DFT results

formula, case, functional, remark, BE(Xe 3d5/2) relative to E_vac of the surface prior to adsorption (single-line experimental calibration) [eV]
amorphous HfO2 with 6.7 F per nm², "Xe atom (no bond to the surface) of reacted XeF2 (split into Xe (with no bond to the surface) and 2 × F (on Hf)), coverage 0.84 per nm²", PBEsol ΔSCF on r2SCAN+rVV10 geometries, "its lab check passed, but had no case like this; one small patch, and a learned potential made the glass; the surface is metastable, as it has a lower form; other products may be lower", 675.13